| crystal | space group | system | functional | remark | result |
|---|---|---|---|---|---|
| rhombohedral LaAlO$_{3}$ | R$\bar{3}$c | N incorporated on the O sublattice paired with a La vacancy (N$_{\mathrm{O}}$–V$_{\mathrm{La}}$), in its lowest form at each charge | DD-r2SCAN | rough, as the host's stress is far from linear; not checked against measurements | defect relaxation volume in charge state -3 at E$_{F}$ = E$_{VBM}$ 3.0 Å³; relaxation volume (charge state -3, electron reservoir at the CBM) 6.9 Å³ |
| zinc-blende InP | F$\bar{4}$3m | Ga incorporated on the P sublattice (Ga$_{\mathrm{P}}$), in its lowest form at each charge | DD-r2SCAN | - | defect relaxation volume in charge state -1 at E$_{F}$ = E$_{VBM}$ 9.4 Å³; relaxation volume (charge state -1, electron reservoir at the CBM) -4.7 Å³; linear strain dependence of the formation energy under in-plane biaxial tension on (001), defect charge -1, Fermi level pinned at the valence band edge -38 meV/%; strain sensitivity of the defect formation energy under [110] uniaxial tensile stress, signed minimum over orientations (q = -1, Fermi level at VBM) -38 meV/%; strain coefficient of the formation energy (tension positive) for uniaxial loading along [110] with free lateral relaxation, most positive over orientations, charge -1, Fermi level at E$_{V}$ 1 meV/% |
| diamond cubic Si | Fd-3m | Au on Si's site next to interstitial vanadium (V, which isn't a vacancy), in its lowest form at each charge | r2SCAN meta-GGA | the spin is unsure | defect relaxation volume in charge state +1 at E$_{F}$ = E$_{VBM}$ 9.5 Å³; relaxation volume (charge state +1, electron reservoir at the CBM) 6.7 Å³; minimum dE_f/dε over defect orientations for biaxial tensile strain in the (001) plane, q = +1, E$_{F}$ at the VBM -121 meV/%; largest (most positive) strain derivative of the formation energy among defect orientations, (001) biaxial tension, charge state +1, Fermi level at the valence band maximum 22 meV/%; strain sensitivity of the defect formation energy under [110] uniaxial tensile stress, signed minimum over orientations (q = +1, Fermi level at VBM) -57 meV/%; strain coefficient of the formation energy (tension positive) for uniaxial loading along [110] with free lateral relaxation, most positive over orientations, charge +1, Fermi level at E$_{V}$ 11 meV/% |
| alpha-quartz SiO$_{2}$ | P3$_{2}$21 | Zr incorporated on the Si sublattice paired with the Cu interstitial (Zr$_{\mathrm{Si}}$–Cu$_{\mathrm{i}}$), in its lowest form at each charge | HSE06 hybrid DFT | not checked against measurements | defect relaxation volume in charge state +2 at E$_{F}$ = E$_{VBM}$ 14.4 Å³; relaxation volume (charge state +2, electron reservoir at the CBM) 48.1 Å³ |
| Os | P6$_{3}$/mmc | C hopping between interstitial positions, at the highest saddle for diffusion in three dimensions, C next to 3 Os | r2SCAN meta-GGA | rough, from a coarse k-mesh | Ω$_{rel}$ 10.6 Å³ |
| 3C-SiC | - | Pt incorporated on the Si sublattice (Pt$_{\mathrm{Si}}$), in its lowest form at each charge | r2SCAN meta-GGA | the spin is unsure; not checked against measurements | defect relaxation volume in charge state -1 at E$_{F}$ = E$_{VBM}$ 7.6 Å³; relaxation volume (charge state -1, electron reservoir at the CBM) 8.0 Å³; linear strain dependence of the formation energy under in-plane biaxial tension on (001), defect charge -1, Fermi level pinned at the valence band edge -144 meV/%; strain sensitivity of the charged-state formation energy at the VBM, q = -1, uniaxial tensile stress along [110], signed per unit tensile strain -77 meV/% |
| cubic BN | - | C incorporated on the B sublattice paired with S incorporated on the N sublattice (C$_{\mathrm{B}}$–S$_{\mathrm{N}}$), in its lowest form at each charge | HSE06 hybrid DFT | not checked against measurements | defect relaxation volume in charge state +1 at E$_{F}$ = E$_{VBM}$ 9.3 Å³; relaxation volume (charge state +1, electron reservoir at the CBM) 9.8 Å³; linear strain dependence of the formation energy under in-plane biaxial tension on (001), defect charge +1, Fermi level pinned at the valence band edge -364 meV/%; strain sensitivity of the defect formation energy under [110] uniaxial tensile stress, signed minimum over orientations (q = +1, Fermi level at VBM) -225 meV/%; strain coefficient of the formation energy (tension positive) for uniaxial loading along [110] with free lateral relaxation, most positive over orientations, charge +1, Fermi level at E$_{V}$ -143 meV/% |
| baddeleyite (ZrO$_{2}$) | - | N incorporated on the O sublattice paired with Sc incorporated on the Zr sublattice (N$_{\mathrm{O}}$–Sc$_{\mathrm{Zr}}$), in its lowest form at each charge | r2SCAN meta-GGA | the spin is unsure; not checked against measurements | defect relaxation volume in charge state +2 at E$_{F}$ = E$_{VBM}$ 0.7 Å³; relaxation volume (charge state +2, electron reservoir at the CBM) 0.9 Å³; linear strain dependence of the formation energy under in-plane biaxial tension on (001), defect charge +2, Fermi level pinned at the valence band edge 2 meV/%; strain sensitivity of the charged-state formation energy at the VBM, q = +2, uniaxial tensile stress along [100], signed per unit tensile strain -16 meV/% |
| cubic Sc2O3 | Ia-3 | Al on Sc's site next to F on O's site, in its lowest form at each charge | r2SCAN meta-GGA | not checked against measurements | relaxation volume ΔV$_{rel}$ of the 0 charge state -5.5 Å³ |
| wurtzite GaN | P6$_{3}$mc | B incorporated on the Ga sublattice paired with Mg incorporated on the Ga sublattice (B$_{\mathrm{Ga}}$–Mg$_{\mathrm{Ga}}$), in its lowest form at each charge | DD-r2SCAN | not checked against measurements | defect relaxation volume in charge state -1 at E$_{F}$ = E$_{VBM}$ -9.9 Å³; relaxation volume (charge state -1, electron reservoir at the CBM) -15.9 Å³; linear strain dependence of the formation energy under in-plane biaxial tension on (001), defect charge -1, Fermi level pinned at the valence band edge 207 meV/%; strain sensitivity of the defect formation energy under [100] uniaxial tensile stress, signed minimum over orientations (q = -1, Fermi level at VBM) 54 meV/%; strain coefficient of the formation energy (tension positive) for uniaxial loading along [100] with free lateral relaxation, most positive over orientations, charge -1, Fermi level at E$_{V}$ 81 meV/% |
| bromellite (BeO) | - | F incorporated on the O sublattice paired with Li incorporated on the Be sublattice (F$_{\mathrm{O}}$–Li$_{\mathrm{Be}}$), in its lowest form at each charge | DD-r2SCAN | not checked against measurements | relaxation volume ΔV$_{rel}$ of the 0 charge state 4.9 Å³; dE_f/dε for biaxial strain in the (001) plane, tension positive, q = 0 -127 meV/%; dE_f/dε for uniaxial stress ∥ [100] (ε > 0 in tension, q = 0, min. over orientations) -54 meV/%; dE_f/dε for uniaxial stress ∥ [100] (ε > 0 in tension, q = 0, max. over orientations) -45 meV/% |
| wurtzite ZnO | P63mc | Li on Zn's site next to S on O's site, in its lowest form at each charge | r2SCAN meta-GGA | not checked against measurements | defect relaxation volume in charge state -1 at E$_{F}$ = E$_{VBM}$ 7.0 Å³; relaxation volume (charge state -1, electron reservoir at the CBM) 5.3 Å³; linear strain dependence of the formation energy under in-plane biaxial tension on (001), defect charge -1, Fermi level pinned at the valence band edge -58 meV/%; strain sensitivity of the defect formation energy under [100] uniaxial tensile stress, signed minimum over orientations (q = -1, Fermi level at VBM) -18 meV/%; strain coefficient of the formation energy (tension positive) for uniaxial loading along [100] with free lateral relaxation, most positive over orientations, charge -1, Fermi level at E$_{V}$ -10 meV/% |
| zinc-blende GaAs | - | Ta incorporated on the Ga sublattice (Ta$_{\mathrm{Ga}}$), in its lowest form at each charge | r2SCAN meta-GGA | - | defect relaxation volume in charge state +2 at E$_{F}$ = E$_{VBM}$ 12.4 Å³; relaxation volume (charge state +2, electron reservoir at the CBM) 47.9 Å³; linear strain dependence of the formation energy under in-plane biaxial tension on (001), defect charge +2, Fermi level pinned at the valence band edge -64 meV/%; strain sensitivity of the charged-state formation energy at the VBM, q = +2, uniaxial tensile stress along [110], signed per unit tensile strain -32 meV/% |
| zinc-blende GaP | F$\bar{4}$3m | Zn interstitial (Zn$_{\mathrm{i}}$), in the lowest form on its migration path | r2SCAN meta-GGA | a rival form or path lies close; not checked against measurements | relaxation volume ΔV$_{rel}$ of the 0 charge state 16.6 Å³ |
| fcc Ni | - | Mn–vacancy pair (Mn$_{\mathrm{Ni}}$–V$_{\mathrm{Ni}}$), in the lowest form on its migration path | RPBE | a rival form or path lies close; this method missed its lab check | Ω$_{rel}$ -1.6 Å³ |
| zinc-blende AlAs | F$\bar{4}$3m | C incorporated on the As sublattice paired with Si incorporated on the Al sublattice (C$_{\mathrm{As}}$–Si$_{\mathrm{Al}}$), in its lowest form at each charge | DD-r2SCAN | not checked against measurements | relaxation volume ΔV$_{rel}$ of the 0 charge state -34.6 Å³; dE_f/dε for biaxial strain in the (001) plane, tension positive, q = 0 177 meV/%; dE_f/dε for uniaxial stress ∥ [110] (ε > 0 in tension, q = 0, min. over orientations) 82 meV/%; dE_f/dε for uniaxial stress ∥ [110] (ε > 0 in tension, q = 0, max. over orientations) 92 meV/% |
| ZrSi$_{2}$ | Cmcm | carbon trapped by the zirconium vacancy, C next to 3 Si and 1 Zr | r2SCAN meta-GGA | rough, from a coarse k-mesh | Ω$_{rel}$ -2.4 Å³ |
| monoclinic HfO$_{2}$ | - | Ba incorporated on the Hf sublattice paired with Sn incorporated on the Hf sublattice (Ba$_{\mathrm{Hf}}$–Sn$_{\mathrm{Hf}}$), in its lowest form at each charge | HSE06 hybrid DFT | not checked against measurements | defect relaxation volume in charge state -1 at E$_{F}$ = E$_{VBM}$ 19.5 Å³; relaxation volume (charge state -1, electron reservoir at the CBM) 19.5 Å³ |
| HfZrO4 | Pc | Sr on Hf's site next to a vacancy of O, an ordered alloy, in its lowest form at each charge | r2SCAN meta-GGA | not checked against measurements | relaxation volume ΔV$_{rel}$ of the 0 charge state 9.3 Å³; dE_f/dε for biaxial strain in the (001) plane, tension positive, q = 0 -113 meV/%; strain derivative of the defect formation energy under uniaxial tension along [100], charge state 0 -60 meV/% |
| beta-Ga$_{2}$O$_{3}$ | - | In incorporated on the Ga sublattice paired with an O vacancy (In$_{\mathrm{Ga}}$–V$_{\mathrm{O}}$), in its lowest form at each charge | HSE06 hybrid DFT | not checked against measurements | relaxation volume ΔV$_{rel}$ of the 0 charge state 3.6 Å³; dE_f/dε for biaxial strain in the (001) plane, tension positive, q = 0 -10 meV/%; strain derivative of the defect formation energy under uniaxial tension along [100], charge state 0 -45 meV/% |
| CuAu-I ordered In$_{0.5}$Ga$_{0.5}$As | - | He interstitial (He$_{\mathrm{i}}$), an ordered alloy, in the lowest form on its migration path | DFT (PBEsol) | a rival form or path lies close; not checked against measurements | relaxation volume ΔV$_{rel}$ of the 0 charge state 4.0 Å³ |
| cubic BAs | - | Ni interstitial (Ni$_{\mathrm{i}}$), in the lowest form on its migration path | r2SCAN meta-GGA | not checked against measurements | relaxation volume ΔV$_{rel}$ of the 0 charge state 8.0 Å³ |
| rutile GeO$_{2}$ | P4$_{2}$/mnm | Ga incorporated on the Ge sublattice paired with an O vacancy (Ga$_{\mathrm{Ge}}$–V$_{\mathrm{O}}$), in its lowest form at each charge | r2SCAN meta-GGA | not checked against measurements | defect relaxation volume in charge state -1 at E$_{F}$ = E$_{VBM}$ 4.1 Å³; relaxation volume (charge state -1, electron reservoir at the CBM) -4.2 Å³; linear strain dependence of the formation energy under in-plane biaxial tension on (001), defect charge -1, Fermi level pinned at the valence band edge -143 meV/%; strain sensitivity of the charged-state formation energy at the VBM, q = -1, uniaxial tensile stress along [100], signed per unit tensile strain -38 meV/% |
| rock-salt TaC | Fm$\bar{3}$m | N incorporated on the C sublattice paired with a C vacancy (N$_{\mathrm{C}}$–V$_{\mathrm{C}}$), in the lowest form on its migration path | RPBE | a rival form or path lies close; not checked against measurements | Ω$_{rel}$ -2.2 Å³ |
| diamond-cubic Ge | Fd-3m | Al on Ge's site next to a vacancy of Ge, in its lowest form at each charge | HSE06 hybrid DFT | - | defect relaxation volume in charge state -3 at E$_{F}$ = E$_{VBM}$ -25.2 Å³; relaxation volume (charge state -3, electron reservoir at the CBM) -49.6 Å³; linear strain dependence of the formation energy under in-plane biaxial tension on (001), defect charge -3, Fermi level pinned at the valence band edge 148 meV/%; strain sensitivity of the defect formation energy under [110] uniaxial tensile stress, signed minimum over orientations (q = -3, Fermi level at VBM) -3 meV/%; strain coefficient of the formation energy (tension positive) for uniaxial loading along [110] with free lateral relaxation, most positive over orientations, charge -3, Fermi level at E$_{V}$ 148 meV/% |
| sinoite (Si$_{2}$N$_{2}$O) | - | Cu interstitial (Cu$_{\mathrm{i}}$), in the lowest form on its migration path | r2SCAN meta-GGA | not checked against measurements | relaxation volume ΔV$_{rel}$ of the 0 charge state 5.6 Å³ |
| wurtzite AlN | - | C incorporated on the N sublattice paired with S incorporated on the N sublattice (C$_{\mathrm{N}}$–S$_{\mathrm{N}}$), in its lowest form at each charge | DD-r2SCAN | the pair may not be bound; not checked against measurements | defect relaxation volume in charge state +2 at E$_{F}$ = E$_{VBM}$ 13.7 Å³; relaxation volume (charge state +2, electron reservoir at the CBM) 27.7 Å³; linear strain dependence of the formation energy under in-plane biaxial tension on (001), defect charge +2, Fermi level pinned at the valence band edge -217 meV/%; strain sensitivity of the defect formation energy under [100] uniaxial tensile stress, signed minimum over orientations (q = +2, Fermi level at VBM) -100 meV/%; strain coefficient of the formation energy (tension positive) for uniaxial loading along [100] with free lateral relaxation, most positive over orientations, charge +2, Fermi level at E$_{V}$ -66 meV/% |
| θ-Al$_{2}$O$_{3}$ | - | F incorporated on the O sublattice paired with Mg incorporated on the Al sublattice (F$_{\mathrm{O}}$–Mg$_{\mathrm{Al}}$), in its lowest form at each charge | DD-r2SCAN | not checked against measurements | defect relaxation volume in charge state +1 at E$_{F}$ = E$_{VBM}$ 6.8 Å³; relaxation volume (charge state +1, electron reservoir at the CBM) 14.0 Å³ |
| RuAl | Pm$\bar{3}$m | C interstitial paired with a Ru vacancy (C$_{\mathrm{i}}$–V$_{\mathrm{Ru}}$) | r2SCAN meta-GGA | - | ΔV$_{rel}$, 216-site supercell 7.8 Å³; distance from the point-defect atom to the closest aluminum atom 1.93 Å; d(C–vac) 2.25 Å; net atomic charge of the C defect atom from Bader analysis -1.53 e |
| Al$_{3}$Hf | I4/mmm | N interstitial paired with a Hf vacancy (N$_{\mathrm{i}}$–V$_{\mathrm{Hf}}$), D022 structure | r2SCAN meta-GGA | - | ΔV$_{rel}$, 256-site supercell -1.2 Å³; distance from the point-defect atom to the closest aluminum atom 1.89 Å; d(N–vac) 1.91 Å; net atomic charge of the N defect atom from Bader analysis -2.43 e |
| beta-Si3N4 | P63/m | C on Si's site next to Hf on Si's site, in its lowest form at each charge | r2SCAN meta-GGA | not checked against measurements | relaxation volume ΔV$_{rel}$ of the 0 charge state 5.0 Å³; dE_f/dε for biaxial strain in the (001) plane, tension positive, q = 0 -254 meV/%; dE_f/dε for uniaxial stress ∥ [100] (ε > 0 in tension, q = 0, min. over orientations) -240 meV/%; dE_f/dε for uniaxial stress ∥ [100] (ε > 0 in tension, q = 0, max. over orientations) 36 meV/% |
| rutile SnO$_{2}$ | P4$_{2}$/mnm | Al incorporated on the Sn sublattice paired with Zn incorporated on the Sn sublattice (Al$_{\mathrm{Sn}}$–Zn$_{\mathrm{Sn}}$), in its lowest form at each charge | HSE06 hybrid DFT | not checked against measurements | defect relaxation volume in charge state -2 at E$_{F}$ = E$_{VBM}$ -4.5 Å³; relaxation volume (charge state -2, electron reservoir at the CBM) -22.1 Å³ |